Q: What does ωB97M-V//ωB97X-D3(BJ) give for the gas-phase abstraction Pt(MeCp)(CH3)3 + O → Pt(cyclo[C(CH2)CHCHCHCH])(CH3)3 + OH (remark: this method missed its lab check on activation energies)?
A: The activation enthalpy at 298 K (from separated reactants, triplet path) is 11.0 kJ/mol.

Task: estimate the DFT-PBEsol result for the band of the C-C stretch of CH bonded to two C and Hf (the higher in wavenumber of 2 such; 2 modes per cell) at the reacting site after the step O-Hf(C5H5)(NMe2)(OH)* + H2O → O-Hf(C5H5)(OH)2* + HNMe2 (earlier: HfCp(NMe2)3 binds at O-H and loses NMe2 as HNMe2, then H2O replaces the grafted group's NMe2 with OH, releasing HNMe2) on α-cristobalite SiO2(101) with 4.9 single silanols per nm² (1.6 nm² cell) (remark: not checked against measurements; the product may have lower forms; rough, from few k-points).
Answer: infrared intensity (per cell, summed over both in-plane directions) 0.3 km/mol